PBEsol+DMFT at 600 K gives MgCdFe4O8 (R3m) (double counting: following, bands: pbesol, kelvin: 600) a relative contribution of one type of magnetic ion to the states at the poorer band edge (DMFT) of 43 %. r2SCAN+DMFT at 600 K gives Ca2VO3 (P-3m1) a relative contribution of one type of magnetic ion to the states at the poorer band edge (DMFT) of 76 %.